Simulation summary

formula & space group & case & method & remark & result \\
\hline
Re_W–H_ad defect pair in a free-standing trigonal-prismatic (2H) WSe2 monolayer & - & - & rev-vdW-DF2 & the same atoms are lower as another defect; not checked against measurements & association energy for neutral defects (> 0 is attractive) 1.04 eV \\
zinc oxide (ZnO) & - & vacancy–Sn complex (Va_O–Sn_Zn), q = +2 & r2SCAN & such values missed their lab check & O 1s binding-energy shift from the defect-free crystal in the initial-state approximation (average of 3 atoms 2.5 Å from the defect center) 1.33 eV; defect-induced change in the 1s binding energy of one oxygen atom 3.0 Å from the center of the defect (initial-state model, relative to the perfect crystal) 1.04 eV; O 1s binding-energy shift from the defect-free crystal in the initial-state approximation (average of 3 atoms 3.3 Å from the defect center) 0.96 eV; O 1s binding-energy shift from the defect-free crystal in the initial-state approximation (average of 2 atoms 3.7 Å from the defect center) 0.92 eV; O 1s binding-energy shift from the defect-free crystal in the initial-state approximation (average of 2 atoms 3.9 Å from the defect center) 0.91 eV \\
the gas-phase dissociation ZnBrI → ZnI + Br & - & - & PBE0-D3(BJ)//ωB97X-D3(BJ) & not checked against measurements & ΔE_diss(0 K) 3.75 eV \\
nickel monosilicide (NiSi) & Pnma, #62 & free-standing (100) slab, 1.79 nm thick,, 28 atomic layers, Si termination top and bottom, bulk-truncated d12(Si–Ni) = 0.87 Å & r2SCAN & - & DOS at EF 0.457 states/(eV atom) \\
dissociation of adsorbed AlBr3 into AlBr2* and Br* on Al-terminated Al3Ti(110) & - & - & harmonic transition-state theory on r²SCAN+rVV10//rev-vdW-DF2 & the same calculation in rev-vdW-DF2 missed its lab check on barriers & log₁₀ of the forward rate constant kf (s⁻¹) at 200 °C 11.3; log₁₀ of the forward rate constant kf (s⁻¹) at 300 °C 11.5; log₁₀ of the forward rate constant kf (s⁻¹) at 400 °C 11.7; lg(k_rev/s⁻¹) at 300 °C, site-normalised, unit coverages 11.8; log10 of the reaction probability per gas-surface collision at 300 °C 0.0 \\
the reaction [CH3][N]1[SiH]2[N]([CH3])[C]12[CH3]* → cyclo[C(CH3)N(CH3)SiHN(CH3)]* on Ir(111) & - & - & harmonic transition-state theory on rev-vdW-DF2 & this method missed its lab check on barriers; a pose with a barely broken bond is lower; it probably has a faster way to split; further bonds break past the saddle & log₁₀ of the forward rate constant kf (s⁻¹) at 200 °C 8.9; log₁₀ of the forward rate constant kf (s⁻¹) at 300 °C 9.6; log₁₀ of the forward rate constant kf (s⁻¹) at 400 °C 10.1 \\
MoF2⁻ formation by electron attachment to gas-phase MoF2Cl with loss of a neutral chlorine atom & - & - & r²SCAN-D4//ωB97X-D3(BJ) & not checked against measurements; a ground state's spin is unsure & thermodynamic threshold energy at 0 K 2.88 eV \\
GaN(10-10)-supported In_4 cluster (bare support) & - & putative global minimum, unreacted with the surface & HSE06+D3(BJ)//r²SCAN+rVV10 & the same calculation in r2SCAN+rVV10 missed its lab check & average binding energy per atom of the supported cluster, free-atom reference (positive = bound) 2.67 eV; fragmentation energy, N → 2 + 2 atoms, both fragments adsorbed 1.20 eV \\
single Rh adatom on the Rh_0.75Ru_0.25 surface alloy on Rh(111) (alloyed in the top layer only) & - & - & r²SCAN+rVV10 & this method missed its lab check on metal adatoms; the program warned about an electronic state; the slab's magnetism may be an artefact; the added element's arrangement is assumed & adatom binding energy relative to the free atom (negative = bound) -4.484 eV \\
gas-phase dissociative electron attachment e⁻ + GaMe2(nPr) → GaMe(nPr)⁻ + CH3 & - & - & PBE0-D3(BJ)//ωB97X-D3(BJ) & not checked against measurements & thermodynamic threshold energy at 0 K 2.19 eV \\
elementary step CHCHCH(O)CHCCC* + O* → CCHCH(O)CHCCC* + OH* on Ru(10-11) & - & - & harmonic transition-state theory on r²SCAN+rVV10//rev-vdW-DF2 & the same calculation in rev-vdW-DF2 missed its lab check on barriers; a much lower path may exist & log10 k_fwd (s⁻¹ per site, unit coverages) at 200 °C -4.6; log10 k_fwd (s⁻¹ per site, unit coverages) at 300 °C -1.5; log10 k_fwd (s⁻¹ per site, unit coverages) at 400 °C 0.8; lg(k_rev/s⁻¹) at 300 °C, site-normalised, unit coverages -3.8 \\
InGaZnO4 in a low-density amorphous state at 5.53 g/cm³ & - & Ga atom (neighbours O at 1.83, 1.85, 1.88 and 1.93 Å; nearest metal Zn at 3.10 Å; 2.61 Å from the defect) at interstitial H (charge 0; as H on metal; nearest metals Zn at 1.7 Å, Zn at 1.8 Å, Ga at 2.6 Å, Ga at 3.3 Å and Zn at 3.3 Å) & r2SCAN & a learned potential made the glass; this form is never the stable one in HSE06 & spin-up minus spin-down s-electron count in the atomic PAW sphere -0.001 electrons; np↑ − np↓ within the atomic PAW sphere -0.002 electrons; d-projected spin population within the atomic PAW sphere 0.001 electrons \\